Simulation summary

DD-PBE0 on HSE06 geometries gives N on O's site next to Si on Hf's site in HfZrO4 (Pc) (polar orthorhombic phase, Hf and Zr in alternate (001) planes, charge +2, spin 1/2, on the O site with 2 Hf and 2 Zr at a mean 2.19 Å, about C1 symmetry, nucleus: Zr with 6 O at 2.00 to 2.17 Å and 1 N at 2.39 Å, 2.39 Å from the atom with the most spin) a quadrupole interaction constant eQV_zz/h for zirconium-91 of 34.8 MHz and a net spin within the atom's Voronoi cell of -0.005 electrons. PBEsol on HSE06 geometries predicts that a nearest-neighbor Si_{Zr}–H_{i} pair in monoclinic zirconium(IV) oxide (P21/c) (charge 0, spin 1/2, about C1 symmetry, nucleus: Zr with 7 O at 2.04 to 2.27 Å, 3.37 Å from the atom with the most spin) (remark: this charge is never the stable one) has a quadrupole interaction constant eQV_zz/h for zirconium-91 of -15.2 MHz and a net spin within the atom's Voronoi cell of 0.010 electrons.